Simulation summary

phosphorus interstitial in amorphous Cu₅₀Ta₅₀, largest interstitial voids as initial sites, relaxed, arithmetic mean over sites / r2SCAN (remark: a learned potential made the glass) / Bader partial charge of phosphorus at rest, not at the saddle point: -1.11 e / Bader volume of P at its equilibrium site: 15.6 Å³ / local magnetic moment of P in the relaxed position: 0 μB / nearest-neighbor distance of P in the relaxed structure: 2.20 Å
beta-Ga2O3 (space group C2/m), S on O's site next to a vacancy of O, charge +1, spin 1/2, on the O site with 3 Ga at a mean 1.91 Å and the O site with 3 Ga at a mean 1.91 Å, about C1 symmetry, nucleus: Ga with 5 O at 1.90 to 2.05 Å, 3.43 Å from the atom with the most spin / PBEsol on HSE06 geometries (remark: this charge is never the stable one) / ⁶⁹Ga quadrupole coupling constant: 26.8 MHz / spin-up minus spin-down electron count in the atom's Voronoi cell: 0.096 electrons
2-atom niobium nucleus on the surface of monolayer WS₂, most stable cluster geometry obtained, surface reaction not included / rev-vdW-DF2 (remark: the same calculation in r2SCAN+rVV10 missed its lab check; the intact adatom is only metastable) / binding energy per atom relative to isolated adatoms (positive = bound): 1.38 eV / detachment energy of one atom to an isolated adatom: 2.76 eV
reaction CH₃N(CH₂)CH₂* → CH₂NCH₂* + CH₃* on Al/Cu-terminated η2-CuAl(001) (axes b < c < a) / RPBE//rev-vdW-DF2 (remark: not checked against measurements) / reaction energy for separately adsorbed reactants and products: -0.43 eV
As₂Se₃ (space group #12), Er dopant on an As site (Er_{As}), 4i site, CN = 6 (Se), mean d = 2.68 Å / r2SCAN+rVV10 (remark: this charge state isn't settled) / minimum Er–Se interatomic distance in charge state -2: 2.74 Å / Δr(Er) from the lattice site, q = -2: 0.17 Å
a free-standing (100) film of 6 cation layers cut from cubic (Fm-3m) HfO2, with 2 H2O taken up on each face per 25 Å² cell / r2SCAN+rVV10 (remark: not checked against measurements; the film left that phase as it relaxed, and what it became depends on the search; sensitive to the arrangement of H) / ⟨d_bond⟩ in cation layer 1 from the higher-E_vac face: 2.124 Å / ⟨d_bond⟩ in cation layer 2 from the higher-E_vac face: 2.125 Å / ⟨d_bond⟩ in cation layer 3 from the higher-E_vac face: 2.132 Å / ⟨d_bond⟩ in cation layer 4 from the higher-E_vac face: 2.131 Å / ⟨d_bond⟩ in cation layer 5 from the higher-E_vac face: 2.130 Å / ⟨d_bond⟩ in cation layer 6 from the higher-E_vac face: 2.127 Å
MoO₂Cl₂ on a hydroxylated MgO(111) slab, bridging OH density 13.1 nm⁻², intact molecule, surface coverage 1.09 nm^-2 / r2SCAN+rVV10 (remark: a bond of the surface opens) / shortest Mo-O bond length between adsorbate and surface: 2.09 Å / shortest H···O hydrogen-bond distance (surface O-H donor): 1.91 Å / largest change in Mo-Cl bond length on adsorption: 0.168 Å / largest change in Mo-O bond length on adsorption: 0.022 Å
amorphous Ga-Zn mixed oxide with a molar Ga-to-Zn ratio of 1:2, O atom (bonded to 1 Ga and 2 Zn; 3.97 Å from the defect) at interstitial H (charge +1; as a hydroxyl; nearest metals Zn at 2.4 Å, Zn at 2.5 Å, Zn at 2.6 Å, Zn at 3.2 Å and Zn at 3.2 Å) / r2SCAN (remark: not checked against measurements; a learned potential made the glass; without the cell's charged background, about 0.2 eV higher per unit of positive charge; with the core hole its sign may differ) / initial-state O 1s core-level binding energy shift relative to the O average in the defect-free film: -0.22 eV / O 1s binding energy shift in the initial-state approximation, relative to the same atom without the defect: 0.01 eV
Bi_4 on β-Si₃N₄(101̄0) (4.5 NH₂ nm⁻² and 4.5 NH nm⁻²), lowest-energy structure lying parallel to the surface / r2SCAN+rVV10 / minimum Bi–Bi distance within the cluster: 2.90 Å / d_min(N_surf): 2.52 Å / Bader net charge on the supported cluster (positive = electron-deficient): -0.05 e / net Hirshfeld spin moment of the cluster: 0.0 μB / E_adh (vs. isolated cluster at its as-adsorbed geometry, positive if bound): 1.41 eV
GaN, Ge–Mn complex (Ge_{Ga}–Mn_{Ga}), charge +1, spin 2, about C1 symmetry, nucleus: Ga with 4 N at 1.94 to 1.97 Å, 3.18 Å from the atom with the most spin / PBEsol on HSE06 geometries (remark: the isotropic part lacks core polarization) / ⁶⁹Ga isotropic hyperfine coupling: 21.1 MHz / Ga-69 dipolar hyperfine constant A_dip (A∥ = A_iso + 2A_dip): 1.51 MHz
single Ag adatom on graphene with its in-plane lattice constant expanded by 3% in both directions / r2SCAN+rVV10 / d(ad–C), shortest, most stable site: 2.59 Å / height above the topmost atom of the clean surface at the most stable adsorption site: 2.62 Å / atoms-in-molecules (AIM) charge at the lowest-energy site: 0.06 e / magnitude of the Hirshfeld atomic spin population N↑ − N↓ of the adatom at the minimum-energy site: 0.80 μB
lone S ad-atom on W(110) / transition-state theory on r2SCAN+rVV10 (remark: this method missed its lab check on barriers) / adatom hop rate per path along the easy diffusion direction at 25 °C: 0.41 s⁻¹ / adatom hop rate per path along the easy diffusion direction at 100 °C: 140 s⁻¹ / adatom hop rate per path along the easy diffusion direction at 250 °C: 110000 s⁻¹ / adatom hop rate per path along the easy diffusion direction at 400 °C: 4.3e+06 s⁻¹
ordered inverse spinel SnZn₂O₄ (space group #91), As dopant on a Zn site (As_{Zn}), substitutional 4a site bonded to 6 O, mean bond length at the site 2.13 Å, atoms exchanged with the pure elemental phases / r2SCAN with HSE06 band edges (remark: an unsure finite-size correction; not checked against measurements) / energy of defect formation with the Fermi level at the gap centre: 0.72 eV / ground-state defect charge for EF − EV = Eg/2: 3 e
amorphous In-Zn mixed oxide with a molar In-to-Zn ratio of 1:2, In atom (with a share of the trapped electrons; neighbours O at 2.14, 2.16, 2.27 and 2.35 Å; nearest metal Zn at 2.67 Å; 1.74 Å from the defect) at an O vacancy (charge 0; the missing O was bonded to 2 In and 1 Zn; nearest metals Zn at 1.6 Å, In at 1.7 Å, In at 1.8 Å, In at 3.3 Å and Zn at 3.6 Å) / LAK ΔSCF on r2SCAN geometries (remark: not checked against measurements; a learned potential made the glass) / In 3d binding energy relative to the average for indium in the defect-free film: 0.02 eV
lone Co ad-atom on Pt(100) / transition-state theory on RPBE with r2SCAN+rVV10's prefactor (remark: the same calculation in r2SCAN+rVV10 missed its lab check on barriers; the prefactor is assumed, and may be tenfold off) / surface exchange rate per path for the adatom at 25 °C: 16000 s⁻¹ / surface exchange rate per path for the adatom at 100 °C: 820000 s⁻¹ / surface exchange rate per path for the adatom at 250 °C: 7.1e+07 s⁻¹ / surface exchange rate per path for the adatom at 400 °C: 8.5e+08 s⁻¹
lone P ad-atom on Hf(0001) / PBEsol (remark: the same calculation in r2SCAN+rVV10 missed its lab check on barriers) / Ed (hopping, easiest direction): 0.108 eV
clean Cu(111) surface, band of the skeletal bend at N bonded to two C and two Cu (mixed with the antisymmetric Cu-N stretch of N bonded to two C and two Cu; the lower in wavenumber of 2 such; one mode per cell) at the reacting site after the step SiMe3(NMe2) → SiMe3* + NMe2*, cell area 0.9 nm² / PBEsol (remark: such values missed their lab check in r2SCAN+rVV10; the product may have lower forms) / ω_harm: 364 cm^-1
oxygen vacancy with an added fluorine atom near the interface of orthorhombic Hf₀.₅Zr₀.₅O₂(100) deposited on amorphous Al₂O₃, 0.0 Å deep in a-Al₂O₃, measured from interface 1 / TASK (remark: one site in one model; a metastable level in HSE06; the same calculation in HSE06 missed its lab check) / thermodynamic transition level (+1/0) with respect to the valence band maximum of orthorhombic Hf₀.₅Zr₀.₅O₂: 4.83 eV / thermodynamic transition level (0/-1) with respect to the valence band maximum of orthorhombic Hf₀.₅Zr₀.₅O₂: 5.05 eV
θ-Al₂O₃, Hf–vacancy complex (Hf_{Al}–V_{Al}), defect charge +1, electron spin 3/2, sites Al (CN 4, ⟨Al–O⟩ = 1.77 Å) and Al (CN 4, ⟨Al–O⟩ = 1.77 Å), point symmetry close to Cs / r2SCAN on HSE06 geometries (remark: the ground state is unsure) / total aluminum spin population: -0.04 electrons / total hafnium spin population: -0.01 electrons / total oxygen spin population: 3.05 electrons
GaInZnO₄ (space group #160), Fe dopant on an In site (Fe_{In}), ordered structure, charge state +2, 3 unpaired electrons, free-carrier scattering neglected, defect concentration 1 × 10²⁰ cm⁻³ / PBEsol (partly with r2SCAN force constants) + T-matrix and Boltzmann transport (remark: the same calculation in r2SCAN missed its lab check on dopants that give free carriers; leaves out scattering by the defect's spin or reorientation; the change in the bonds probably reaches beyond the atoms calculated; the real, disordered material conducts heat much less well) / avg. phonon-defect scattering rate (ΔM only, f = 3 THz): 10 ns⁻¹
elementary step NH₃* → NH₂* + H* on CO-covered Mo(321) with 9.0 preadsorbed CO per nm², surface cell area 1.11 nm² / r2SCAN+rVV10//rev-vdW-DF2 (remark: the same calculation in rev-vdW-DF2 missed its lab check on clean surfaces' barriers; the layer has a lower arrangement that the search missed; the search may have missed a lower arrangement of the layer) / transition-state energy relative to the adsorbed reactant: 1.25 eV / transition-state energy relative to that on the clean surface, both referenced to the gas phase: 0.38 eV
In-Ga-Zn oxide (amorphous, 2:3:1 metal atomic ratio), O atom (neighbours Ga at 1.92 Å (which has 4 O), Ga at 2.15 Å (5 O), In at 2.17 Å (5 O), In at 2.26 Å (6 O)), sample 7, generated by quenching, no defect introduced, smeared by 1 eV, energy axis anchored to the peak position measured for ZnO / LAK with a full core hole on r2SCAN geometries (remark: not checked against measurements; a learned potential made the glass) / maximum cross-section σ_max of the 1st of 4 O K-edge absorption peaks: 0.99 Mb / oxygen K-edge photoabsorption cross section at peak 2 of 4: 0.72 Mb / σ_peak (O K-edge XAS, peak 3 of 4): 0.49 Mb / photoabsorption cross-section σ at O K-edge peak 4 of 4: 0.42 Mb
adsorbate-free AlN(101̄0), neutral Sn atom on Al's site, 1.23 nm² surface cell / HSE06-D3(BJ)//r2SCAN+rVV10 (remark: r2SCAN+rVV10 missed its lab check; the reference's carrier lies at the surface, so it depends on that one's depth) / energy change on moving the atom from the sixth layer to the top layer: -2.76 eV / segregation energy from the sixth atomic layer to the second atomic layer, negative if favourable: -1.05 eV / segregation energy, 6th atomic layer → 3rd atomic layer (negative = favourable): -0.40 eV / segregation energy to the 4th atomic layer from the 6th (negative = energetically favored): -0.43 eV
LaCl₃(s) (space group P63/m), etch reaction LaCl3(s) + HCOOH(g) → LaCl2(HCOO)(g) + HCl(g) / ωB97M-V//r2SCAN+rVV10 (remark: only r2SCAN+rVV10 has a lab check's verdict) / overall reaction energy per atom removed: 3.52 eV